According to DFT-LDA, Sr2NiH5 (space group I4mm) (remark: doubtful: it includes the strain energy of another functional's geometry) has a formation energy per atom of -0.61 eV/atom.